A Si_Al-Oᵢ pair in α-Al₂O₃ [R3̄c, rhombohedral] (in its lowest form at each charge) was studied in HSE06 (remark: not checked against measurements), where its (-/3-) defect level above the top of the valence band equals 7.38 eV, its pressure coefficient of the (-1/-3) transition level relative to the valence band maximum equals 43 meV/GPa and its pressure derivative of the (-1/-3) level depth below the conduction-band minimum equals 8 meV/GPa. An O atom (bonded to 1 In and 3 Zn; 3.06 Å from the defect) (the higher in coupling of 2 such) at an O vacancy (charge +2; the missing O was bonded to 1 In and 3 Zn; nearest metals In at 2.1 Å, Zn at 2.3 Å, Zn at 2.7 Å, Zn at 3.1 Å and Zn at 3.2 Å) in a-In-Zn-O (cation ratio In:Zn = 1:3) was studied in LAK on r2SCAN geometries (remark: such values missed their lab check; a learned potential made the glass), where its ¹⁷O quadrupolar coupling constant C_Q equals 2.76 MHz. Within r2SCAN+rVV10, defect-pyrochlore CdSnO3 (stress-free) (remark: not checked against measurements; the defect-pyrochlore cell's phonons weren't tested) is found to have an energy above the perovskite phase of 1242.5 meV per formula unit. Within LAK on r2SCAN geometries, a Ga atom (bonded to 5 O; 2.95 Å from the defect) at an O vacancy holding two H (charge 0; as two H on metals; the missing O was bonded to 3 In and 1 Zn; nearest metals Zn at 2.1 Å, In at 2.2 Å, In at 2.3 Å, In at 2.5 Å and Zn at 3.1 Å) in amorphous In-Ga-Zn-O (In:Ga:Zn = 4:2:3) (remark: such values missed their lab check; a learned potential made the glass) is found to have a ⁷¹Ga C_Q of 13.1 MHz.